| Compound | Symmetry | Case | Functional | Result |
|---|---|---|---|---|
| Ga2CoMn | I4/mmm, #139 | - | DFT-r2SCAN | enthalpy of formation -0.13 eV/atom |
| PdSrN | P4/mmm, #123 | - | r2SCAN+rVV10 | density 6.20 g/cm³; atomization energy per atom 4.31 eV/atom; D(EF) 0.436 per eV per atom |
| LuCsO2 | P63/mmc, #194 | - | DFT-HSE06 | computed electronic band gap 4.03 eV |
| CdPtCa | P-62m, #189 | wavelength: 633, thickness: 10 | r2SCAN, from the optical spectrum | plasma frequency of the conduction electrons 4.49 eV |
| Al2Lu3F15 | P2/c, #13 | - | DFT-r2SCAN | magnetic moment per atom 0.00 μB/atom |
| YPd2Tl | Fm-3m | - | DFT-r2SCAN | computed electronic band gap 0.00 eV |
| Ca2C6Te | P-3m1, #164 | - | DFT-PBE | magnetic moment per atom 0.00 μB/atom |
| 2H-LiNbS2 | P63/mmc | - | r2SCAN+D3 | magnetic moment per atom 0.00 μB/atom |